Simulation summary

Calculations on Mn₈C (space group Fm3̄m, no. 225) with PBEsol (remark: doubtful) yield a formation energy of -0.1 eV/atom.